- Au2NaN [P4/mmm]: SevenNet-l3i5 (machine-learned potential) bulk modulus B 69 GPa
- ZnCd3S3Se [Pm]: Stillinger-Weber (force field) bulk modulus B 65 GPa
- Ni3Co3Fe2 [P-4m2]: PET-OMat-S (machine-learned potential) bulk modulus B 176 GPa
- ordered In0.2Ga0.8As [I-4]: GFN1-xTB (tight binding) bulk modulus B 60 GPa